Formula, Space group, Theory, Remark, "Energy of mixing ΔE_mix (reference states: LaRu2Si2N and LaRu2Ge2N, both in space group I4/mmm) [meV atom⁻¹]"
LaRu2SiGeN, I4mm, vdW-DF2, doubtful: it includes the strain energy of another functional's geometry, 1.247